Cu(111) (bare) versus SiOCH, represented by methylated amorphous SiO2 with 2.8 Si–CH3 and 1.4 OH per nm², initial uptake of RuO4 after the inhibitor butanoic acid (100 Pa; a layer with a one-molecule gap in each cell wherever it stays, which leaves SiOCH with none), precursor at 10 Pa / transition-state theory on rev-vdW-DF2//r2SCAN+rVV10 (no better than guessing on published processes) (remark: this method missed its lab check on sticking probabilities; first steps on ideal surfaces, not a film's selectivity; one patch of a glass that a learned potential made; the slab may have a lower form; this approach missed its lab check on selectivity; uptake on Cu(111) is rough; uptake on SiOCH may be too low) / lg of the substrate-to-substrate uptake rate ratio, Cu(111) divided by SiOCH, T = 150 °C 12.6 / lg of the substrate-to-substrate uptake rate ratio, Cu(111) divided by SiOCH, T = 250 °C 10.4 / lg of the substrate-to-substrate uptake rate ratio, Cu(111) divided by SiOCH, T = 350 °C 10.6
calcium-doped Hf0.5Zr0.5O2 in the polar Pca2_1 phase, Ca on 3.12% of cation sites with compensating V_O on 1.56% of O sites, (001) film at -1% biaxial strain, one quasi-random Zr16Hf15CaO63 cell, single domain, axis 1 the long one and 3 along the polarization as counted from fluorite / r2SCAN+rVV10 (remark: not checked against measurements) / C44 90 GPa / C55 91 GPa / C66 129 GPa
a-In-Ga-Zn-O (In:Ga:Zn = 3:1:2) containing an F_i defect, at a site where it rests at charge -1 as a fluoride ion, with F bonded to In at 2.07 Å, In at 2.11 Å, Fermi level at the conduction band minimum, against ½F2 / DD-PBE0 (remark: a learned potential made the glass; not checked against measurements; one site in one model) / energy of formation for charge state -1 -3.56 eV
diamond cubic silicon [Fd-3m], substitutional cobalt, charge 0, spin 1/2, about C3v symmetry, nucleus: Si with 4 Si at 2.35 to 2.38 Å, 3.81 Å from the atom with the most spin, mean of 6 alike / DD-PBE0 on HSE06 geometries (remark: not fully relaxed; may be spin-contaminated; the isotropic part lacks core polarization) / isotropic part of the ²⁹Si hyperfine tensor 1.59 MHz / ²⁹Si anisotropic HFCC A_aniso (A∥ = A_iso + 2A_aniso) 0.96 MHz
elementary step *Al(CH3) + *H → *Al + *CH4 over Ru(10-15) / rev-vdW-DF2 (remark: this method missed its lab check) / transition-state energy relative to the separately adsorbed reactants 1.35 eV
germanium dangling bond back-bonded to three germanium atoms near the interface of GeO2 with Ge(001), 1.5 Å into the Ge from interface 2 / r²SCAN (remark: one site in one model; shallow levels aren't counted) / Fermi-level-independent charge state within the band gap of Ge -1 e
amorphous InGaZnO4 with a low mass density of 5.24 g cm⁻³, In atom (with a share of the trapped electrons; neighbours O at 2.11, 2.15 and 2.18 Å; nearest metal Zn at 2.60 Å; 2.73 Å from the defect) at interstitial H (charge -1; as a hydroxyl; nearest metals Ga at 2.5 Å, Zn at 2.5 Å, In at 2.7 Å, Zn at 3.0 Å and In at 3.1 Å) / LAK on r2SCAN geometries (remark: such values missed their lab check, which had only other elements; a learned potential made the glass; it may ionize in a larger cell; metals trap two of the electrons, and in HSE06 such forms are almost never as stable as charge +1; includes a lasting rearrangement of the glass; the sign means little, as η is near 1) / C_Q(¹¹⁵In) 299 MHz / asymmetry parameter of the nuclear quadrupole interaction 0.98
HfO2 [Pca21], N on O's site, on the 4a site with 3 Hf + 1 O neighbours at a mean 2.21 Å / r²SCAN / net atomic charge of N from Bader analysis, defect charge state +5 0.37 e / net atomic charge of N from Bader analysis, defect charge state +4 0.05 e / net atomic charge of N from Bader analysis, defect charge state +3 -0.28 e / net atomic charge of N from Bader analysis, defect charge state +2 -0.53 e / net atomic charge of N from Bader analysis, defect charge state 0 -1.30 e / net atomic charge of N from Bader analysis, defect charge state -1 -1.71 e